{"compound": "F at the [-111] Σ13 (431) symmetric tilt grain boundary in bcc Mo", "system": "one solute per 1.01 nm² of boundary area", "method": "PBEsol", "remark": "the same calculation in r2SCAN missed its lab check", "solute binding energy at the most stable site relative to a substitutional site in bulk Mo, negative if bound [eV]": -2.28}